Simulation summary

HSE06 predicts that the Li_i^0 defect in ordered Sn0.0625Ge0.375Si0.5625 (Pm) (32-atom cell, chemical potentials of the pure elements) (remark: doubtful: it includes the strain energy of another functional's geometry) has a formation energy of 0.36 eV. r²SCAN predicts that the V_N^0 defect (next to 4 Al) in AlBN2 (P-4m2) (32-atom cell, chemical potentials of the pure elements) has a formation energy of 5.54 eV. MS2 predicts that the Sb_i^0 defect in antimony telluroiodide (C2/m) (36-atom cell, chemical potentials of the pure elements) (remark: doubtful: it includes the strain energy of another functional's geometry) has a formation energy of 1.70 eV. HSE06 predicts that the V_Ti^0 defect (site 2 of 5) in Ti7WCu8 (Amm2) (32-atom cell, chemical potentials of the pure elements) (remark: doubtful: it includes the strain energy of another functional's geometry) has a formation energy of 3.26 eV. r²SCAN predicts that the N_i^0 defect in VSiSb (P4/nmm) (24-atom cell, chemical potentials of the pure elements) has a formation energy of 1.89 eV. r²SCAN gives the V_Al^0 defect in Sc3InAl2N6 (P-3m1) (48-atom cell, chemical potentials of the pure elements) a formation energy of 8.35 eV. PBEsol predicts that the Sr_i^0 defect in SrAg9Zn3 (P-1) (26-atom cell, chemical potentials of the pure elements) (remark: doubtful: the cell, or its vacuum, may be too small for this result) has a formation energy of 1.80 eV. r²SCAN predicts that the V_Cl^0 defect (2-fold site) in a sheet of LiZnCl3 (40-atom cell, chemical potentials of the pure elements) has a formation energy of 3.91 eV. SCAN+rVV10 predicts that a neutral O vacancy (site 2 of 3) in Sn3GeO8 (C222) (36-atom cell, from the pure elements) (remark: doubtful: it includes the strain energy of another functional's geometry) has a formation energy of 4.28 eV. PBEsol predicts that the V_Al^0 defect (11-fold site) in CaPd4Al6 (P-6m2) (33-atom cell, chemical potentials of the pure elements) has a formation energy of 2.12 eV. vdW-DF2 predicts that the V_P^0 defect (site 3 of 6) in ordered NbAs0.25P0.75 (Pm) (32-atom cell, chemical potentials of the pure elements) (remark: doubtful: it includes the strain energy of another functional's geometry) has a formation energy of 3.19 eV. HSE06+D3(BJ) gives the V_Hf^0 defect (site 1 of 2) in Hf2Zr2NbS10 (P3m1) (45-atom cell, chemical potentials of the pure elements) (remark: doubtful: it includes the strain energy of another functional's geometry) a formation energy of 7.75 eV. WC predicts that the Co_Hf^0 defect in HfCo2 (Fd-3m) (Hf-rich limit, 24-atom supercell) (remark: doubtful: it includes the strain energy of another functional's geometry) has a formation energy of 1.85 eV. PBEsol gives the V_Al^0 defect (12-fold site) in In6Al7 (R-3m) (Al-rich limit, 26-atom supercell) (remark: doubtful) a formation energy of 0.29 eV. PET-OMat-S (machine-learned potential) predicts that the V_Zn^0 defect in ordered Mg2.5Zn0.5Ga2 (P4/mmm) (40-atom cell, chemical potentials of the pure elements) (remark: doubtful: it relaxed to a cell whose proportions differ from the given one's by over 8%) has a formation energy of 0.36 eV. TM gives the V_Rh^0 defect in Mg6RhAg (I4/mmm) (72-atom cell, chemical potentials of the pure elements) (remark: doubtful: it includes the strain energy of another functional's geometry) a formation energy of 1.43 eV. r²SCAN predicts that a neutral B interstitial in Au2Ag3 (C2/m) (30-atom cell, Ag-rich) has a formation energy of 2.08 eV. vdW-DF2 gives the H_i^0 defect in ZrSnS2Te2 (P-3m1) (24-atom cell, chemical potentials of the pure elements) (remark: doubtful: it includes the strain energy of another functional's geometry) a formation energy of 0.71 eV. r²SCAN+SOC predicts that the V_Nb^0 defect (15-fold site) in Nb3GaC (Cmcm) (30-atom cell, chemical potentials of the pure elements) (remark: doubtful: it includes the strain energy of another functional's geometry) has a formation energy of 3.85 eV. LDA predicts that the V_Mg^0 defect (site 2 of 4) in Mg9In2Sn (P4/mmm) (24-atom cell, chemical potentials of the pure elements) has a formation energy of 0.83 eV. r²SCAN gives the V_Si^0 defect (next to 4 Ge) in Sn2Si4CGe5 (R3) (24-atom cell, chemical potentials of the pure elements) a formation energy of 1.48 eV. PBEsol predicts that the V_Sn^0 defect (site 2 of 2) in Mg4GaSn3 (P4/mmm) (32-atom cell, chemical potentials of the pure elements) (remark: doubtful) has a formation energy of 0.59 eV. PET-OMAD-S (machine-learned potential) predicts that the V_Si^0 defect in YRh4Si2 (P42/mnm) (28-atom cell, chemical potentials of the pure elements) has a formation energy of 3.66 eV. rVV10 predicts that the V_S^0 defect in HfSnS2Te2 (P-3m1) (24-atom cell, chemical potentials of the pure elements) has a formation energy of 1.50 eV.